Calculated properties

Formula  Symmetry  Method  ΔEf [eV/atom]
ZrNb3C4  #166  r²SCAN  -0.74